Simulation summary

DD-r2SCAN predicts that a W interstitial (W_i) in hexagonal GaN (spin state with total moment 2 μB for defect charge +2 and 1 μB for defect charge +1, metastable form of the defect at charge +1) has a transition level above valence band (+2/+1) of 3.12 eV and a transition level below conduction band (+2/+1) of 0.57 eV. G0W0@r2SCAN + r2SCAN relaxation energies predicts that interstitial As in MgO [Fm-3m] (remark: a lower state may be missing; an unsure finite-size correction; the host's gap may be too narrow; not converged with the cell's size; not checked against measurements) has a transition level above valence band (+3/+1) of 4.06 eV. rev-vdW-DF2 predicts that O on Se's site in free-standing monolayer 1T-SnSe2 (remark: such values missed their lab check) has a transition level above valence band (+2/0) of -0.53 eV, a transition level below conduction band (+2/0) of 1.24 eV and a transition level relative to the vacuum level (+2/0) of -6.70 eV. r2SCAN gives a Hf vacancy defect (v_Hf) in monoclinic HfO2 [P21/c, monoclinic] (spin magnetic moments of 0 and 1 μB in charge states 0 and -1, respectively) (remark: this method missed its lab check) a transition level above valence band (0/-1) of 1.12 eV and a transition level below conduction band (0/-1) of 3.47 eV.